Computed values

- gas-phase ligand exchange Ti(N(CH3)2)3Cp + Al(CH3)3 → Ti(N(CH3)2)2(CH3)Cp + Al(N(CH3)2)(CH3)2: transition-state theory with Eckart tunneling on ωB97M-V//ωB97X-D3(BJ) (remark: not checked against measurements; overstated, as the saddle lies below the reactants) high-pressure-limit log₁₀(reaction efficiency per collision) at 100 °C -8.7, high-pressure-limit log₁₀(reaction efficiency per collision) at 200 °C -8.6, high-pressure-limit log₁₀(reaction efficiency per collision) at 300 °C -8.5, high-pressure-limit log₁₀(reaction efficiency per collision) at 400 °C -8.4
- WBr5 + TiCl4 → WBr4Cl + TiBrCl3 (gas-phase ligand exchange): transition-state theory with Eckart tunneling on ωB97M-V//ωB97X-D3(BJ) (remark: not checked against measurements; overstated, as the saddle lies below the reactants; strong spin-orbit coupling is left out) high-pressure-limit log₁₀(reaction efficiency per collision) at 100 °C -4.8, high-pressure-limit log₁₀(reaction efficiency per collision) at 200 °C -5.2, high-pressure-limit log₁₀(reaction efficiency per collision) at 300 °C -5.4, high-pressure-limit log₁₀(reaction efficiency per collision) at 400 °C -5.6
- gas-phase reaction Sn(CH3O)2(CH3)2 + CH3OH → Sn(CH3O)3(CH3) + CH4: transition-state theory with Eckart tunneling on ωB97M-V//ωB97X-D3(BJ) (remark: this method missed its lab check on rates) high-pressure-limit log₁₀(reaction efficiency per collision) at 100 °C -22.1, high-pressure-limit log₁₀(reaction efficiency per collision) at 200 °C -18.7, high-pressure-limit log₁₀(reaction efficiency per collision) at 300 °C -16.4, high-pressure-limit log₁₀(reaction efficiency per collision) at 400 °C -14.7
- gas-phase protolysis Pt(CH3)2(cod) + PH3 → Pt(CH3)(PH2)(cod) + CH4, cod: 1,5-cyclooctadiene: transition-state theory with Eckart tunneling on ωB97M-V//ωB97X-D3(BJ) (remark: this method missed its lab check on rates) high-pressure-limit log₁₀(reaction efficiency per collision) at 100 °C -19.4, high-pressure-limit log₁₀(reaction efficiency per collision) at 200 °C -16.4, high-pressure-limit log₁₀(reaction efficiency per collision) at 300 °C -14.5, high-pressure-limit log₁₀(reaction efficiency per collision) at 400 °C -13.0
- gas-phase ligand exchange Sc(Me-amd)Cp2 + BH3 → ScHCp2 + BH2N(C(CH3)(NCH3))(CH3), Me-amd: N,N'-dimethylacetamidinate: transition-state theory with Eckart tunneling on ωB97M-V//ωB97X-D3(BJ) (remark: not checked against measurements; the pair may be trapped as a complex) high-pressure-limit log₁₀(reaction efficiency per collision) at 100 °C -12.3, high-pressure-limit log₁₀(reaction efficiency per collision) at 200 °C -10.9, high-pressure-limit log₁₀(reaction efficiency per collision) at 300 °C -10.0, high-pressure-limit log₁₀(reaction efficiency per collision) at 400 °C -9.3
- IrCl3 + SiH2I2 → IrCl2I + SiH2ClI (gas-phase ligand exchange): transition-state theory with Eckart tunneling on ωB97M-V//ωB97X-D3(BJ) (remark: not checked against measurements; overstated, as the saddle lies below the reactants; strong spin-orbit coupling is left out) high-pressure-limit log₁₀(reaction efficiency per collision) at 100 °C -0.1, high-pressure-limit log₁₀(reaction efficiency per collision) at 200 °C -1.0, high-pressure-limit log₁₀(reaction efficiency per collision) at 300 °C -1.9, high-pressure-limit log₁₀(reaction efficiency per collision) at 400 °C -2.5
- the gas-phase protolysis SiH(N(CH3)2)(OCH3)2 + CH3OH → Si(N(CH3)2)(OCH3)3 + H2: transition-state theory with Eckart tunneling on ωB97M-V//ωB97X-D3(BJ) (remark: this method missed its lab check on rates) high-pressure-limit log₁₀(reaction efficiency per collision) at 100 °C -20.6, high-pressure-limit log₁₀(reaction efficiency per collision) at 200 °C -17.6, high-pressure-limit log₁₀(reaction efficiency per collision) at 300 °C -15.6, high-pressure-limit log₁₀(reaction efficiency per collision) at 400 °C -14.2
- gas-phase reaction WO(OH)3Cl + H2O → WO(OH)4 + HCl: transition-state theory with Eckart tunneling on ωB97M-V//ωB97X-D3(BJ) (remark: this method missed its lab check on rates) high-pressure-limit log₁₀(reaction efficiency per collision) at 100 °C -5.7, high-pressure-limit log₁₀(reaction efficiency per collision) at 200 °C -5.5, high-pressure-limit log₁₀(reaction efficiency per collision) at 300 °C -5.4, high-pressure-limit log₁₀(reaction efficiency per collision) at 400 °C -5.2
- gas-phase oxygen transfer Rh(C2H4)2(acac) + N2O → RhO(C2H4)2(acac) + N2, acac: acetylacetonate: transition-state theory with Eckart tunneling on ωB97M-V//ωB97X-D3(BJ) (remark: this method missed its lab check on rates; needs a change of spin, so may be far slower; a far lower saddle may exist) log10 of the per-collision reaction probability at 100 °C for the triplet pathway in the high-pressure limit -27.6, log10 of the per-collision reaction probability at 200 °C for the triplet pathway in the high-pressure limit -22.4, log10 of the per-collision reaction probability at 300 °C for the triplet pathway in the high-pressure limit -19.0, log10 of the per-collision reaction probability at 400 °C for the triplet pathway in the high-pressure limit -16.6
- gas-phase reaction MoCl4 + H2O2 → Mo(OOH)Cl3 + HCl: transition-state theory with Eckart tunneling on ωB97M-V//ωB97X-D3(BJ) (remark: this method missed its lab check on rates) high-pressure-limit log₁₀(reaction efficiency per collision) at 100 °C -5.6, high-pressure-limit log₁₀(reaction efficiency per collision) at 200 °C -5.4, high-pressure-limit log₁₀(reaction efficiency per collision) at 300 °C -5.3, high-pressure-limit log₁₀(reaction efficiency per collision) at 400 °C -5.1
- gas-phase reaction SnHCl + H2 → SnH2 + HCl: transition-state theory with Eckart tunneling on ωB97M-V//ωB97X-D3(BJ) (remark: this method missed its lab check on rates) high-pressure-limit log₁₀(reaction efficiency per collision) at 100 °C -18.7, high-pressure-limit log₁₀(reaction efficiency per collision) at 200 °C -15.4, high-pressure-limit log₁₀(reaction efficiency per collision) at 300 °C -13.2, high-pressure-limit log₁₀(reaction efficiency per collision) at 400 °C -11.7
- the gas-phase reaction Hf(CH3O)3Cp + Si(NH2)4 → Hf(CH3O)3(NH2) + Si(NH2)3(cyclo[CHCHCHCHCH]), second reactant: a molecular model of an amino group; surface modeled: silicon nitride: transition-state theory with Eckart tunneling on ωB97M-V//ωB97X-D3(BJ) (remark: not checked against measurements; another of the model's groups binds in the highest saddle, which may lie too low) high-pressure-limit log₁₀(reaction efficiency per collision) at 300 °C -15.3
- protonolysis reaction TaF5 + CH3C(O)OH → Ta(CH3C(O)O)F4 + HF in the gas phase: transition-state theory with Eckart tunneling on ωB97M-V//ωB97X-D3(BJ) (remark: this method missed its lab check on rates; overstated, as the saddle lies below the reactants) high-pressure-limit log₁₀(reaction efficiency per collision) at 100 °C -2.9, high-pressure-limit log₁₀(reaction efficiency per collision) at 200 °C -3.5, high-pressure-limit log₁₀(reaction efficiency per collision) at 300 °C -3.8, high-pressure-limit log₁₀(reaction efficiency per collision) at 400 °C -4.1
- MeCpPtMe3 + CH3SH gas-phase protolysis to Pt(CH3S)(CH3)3 + MeCpH, MeCpH: 1-methylcyclopentadiene: transition-state theory with Eckart tunneling on ωB97M-V//ωB97X-D3(BJ) (remark: this method missed its lab check on rates; part of the path wasn't followed, so the barrier may be higher) high-pressure-limit log₁₀(reaction efficiency per collision) at 100 °C -13.8, high-pressure-limit log₁₀(reaction efficiency per collision) at 200 °C -12.1, high-pressure-limit log₁₀(reaction efficiency per collision) at 300 °C -11.0, high-pressure-limit log₁₀(reaction efficiency per collision) at 400 °C -10.2
- gas-phase ligand exchange TiCpCl3 + AlCl3 → TiCl4 + AlCpCl2: transition-state theory with Eckart tunneling on ωB97M-V//ωB97X-D3(BJ) (remark: not checked against measurements) high-pressure-limit log₁₀(reaction efficiency per collision) at 100 °C -19.8, high-pressure-limit log₁₀(reaction efficiency per collision) at 200 °C -17.0, high-pressure-limit log₁₀(reaction efficiency per collision) at 300 °C -15.2, high-pressure-limit log₁₀(reaction efficiency per collision) at 400 °C -13.9
- the gas-phase protolysis MoI4 + N2H4 → Mo(NH2NH)I3 + HI: transition-state theory with Eckart tunneling on ωB97M-V//ωB97X-D3(BJ) (remark: this method missed its lab check on rates) high-pressure-limit log₁₀(reaction efficiency per collision) at 100 °C -3.4, high-pressure-limit log₁₀(reaction efficiency per collision) at 200 °C -3.7, high-pressure-limit log₁₀(reaction efficiency per collision) at 300 °C -3.8, high-pressure-limit log₁₀(reaction efficiency per collision) at 400 °C -3.9
- BHBr2 + SiH4 → BH2Br + SiH3Br (gas-phase ligand exchange): transition-state theory with Eckart tunneling on ωB97M-V//ωB97X-D3(BJ) (remark: not checked against measurements) high-pressure-limit log₁₀(reaction efficiency per collision) at 100 °C -13.9, high-pressure-limit log₁₀(reaction efficiency per collision) at 200 °C -11.8, high-pressure-limit log₁₀(reaction efficiency per collision) at 300 °C -10.4, high-pressure-limit log₁₀(reaction efficiency per collision) at 400 °C -9.4
- gas-phase reaction Rh[MeC(NMe)2](CO)2 + F → Rh(CH3NC(CH3)NCH2)(CO)2 + HF, Me-amd: N,N'-dimethylacetamidinate: transition-state theory with Eckart tunneling on ωB97M-V//ωB97X-D3(BJ) (remark: not checked against measurements; in ωB97M-V at 300 °C it's limited by collisions, so only an upper bound; a lower saddle may exist; overstated, as the saddle lies below the reactants) high-pressure-limit log₁₀(reaction efficiency per collision) at 100 °C 0.0, high-pressure-limit log₁₀(reaction efficiency per collision) at 200 °C 0.0, high-pressure-limit log₁₀(reaction efficiency per collision) at 300 °C 0.0, high-pressure-limit log₁₀(reaction efficiency per collision) at 400 °C 0.0
- ReF6 + AlCl3 → ReClF5 + AlCl2F (gas-phase ligand exchange): transition-state theory with Eckart tunneling on ωB97M-V//ωB97X-D3(BJ) (remark: not checked against measurements; overstated, as the saddle lies below the reactants; strong spin-orbit coupling is left out) high-pressure-limit log₁₀(reaction efficiency per collision) at 100 °C -4.5, high-pressure-limit log₁₀(reaction efficiency per collision) at 200 °C -4.8, high-pressure-limit log₁₀(reaction efficiency per collision) at 300 °C -4.9, high-pressure-limit log₁₀(reaction efficiency per collision) at 400 °C -5.0
- the gas-phase protolysis WOCl4 + CH3SH → WO(CH3S)Cl3 + HCl: transition-state theory with Eckart tunneling on ωB97M-V//ωB97X-D3(BJ) (remark: this method missed its lab check on rates) high-pressure-limit log₁₀(reaction efficiency per collision) at 100 °C -8.3, high-pressure-limit log₁₀(reaction efficiency per collision) at 200 °C -7.6, high-pressure-limit log₁₀(reaction efficiency per collision) at 300 °C -7.2, high-pressure-limit log₁₀(reaction efficiency per collision) at 400 °C -6.8
- the gas-phase ligand exchange SiH(CH2CH3)(CH3)2 + Zn(C2H5)2 → SiH(CH2CH3)2(CH3) + Zn(C2H5)(CH3): transition-state theory with Eckart tunneling on ωB97M-V//ωB97X-D3(BJ) (remark: not checked against measurements) high-pressure-limit log₁₀(reaction efficiency per collision) at 100 °C -33.6, high-pressure-limit log₁₀(reaction efficiency per collision) at 200 °C -28.2, high-pressure-limit log₁₀(reaction efficiency per collision) at 300 °C -24.6, high-pressure-limit log₁₀(reaction efficiency per collision) at 400 °C -22.0
- gas-phase reaction WCl4F2 + HF → WCl3F3 + HCl: transition-state theory with Eckart tunneling on ωB97M-V//ωB97X-D3(BJ) (remark: this method missed its lab check on rates) high-pressure-limit log₁₀(reaction efficiency per collision) at 100 °C -12.6, high-pressure-limit log₁₀(reaction efficiency per collision) at 200 °C -10.8, high-pressure-limit log₁₀(reaction efficiency per collision) at 300 °C -9.6, high-pressure-limit log₁₀(reaction efficiency per collision) at 400 °C -8.7
- gas-phase protolysis TaH3Cp2 + CH3CH2OH → TaH2(CH3CH2O)Cp2 + H2: transition-state theory with Eckart tunneling on ωB97M-V//ωB97X-D3(BJ) (remark: this method missed its lab check on rates) high-pressure-limit log₁₀(reaction efficiency per collision) at 100 °C -23.1, high-pressure-limit log₁₀(reaction efficiency per collision) at 200 °C -19.4, high-pressure-limit log₁₀(reaction efficiency per collision) at 300 °C -17.0, high-pressure-limit log₁₀(reaction efficiency per collision) at 400 °C -15.2
- gas-phase reaction Sn(CH3)2Cl2 + HCl → Sn(CH3)Cl3 + CH4: transition-state theory with Eckart tunneling on ωB97M-V//ωB97X-D3(BJ) (remark: this method missed its lab check on rates) high-pressure-limit log₁₀(reaction efficiency per collision) at 100 °C -20.5, high-pressure-limit log₁₀(reaction efficiency per collision) at 200 °C -17.1, high-pressure-limit log₁₀(reaction efficiency per collision) at 300 °C -14.8, high-pressure-limit log₁₀(reaction efficiency per collision) at 400 °C -13.2